Sn₃Si₅GeC₃ (space group Cm), (001) biaxial strain, ε = -1.5%
functional: r²SCAN+D3(BJ)-ATM
cell volume per atom: 17.7 A^3/atom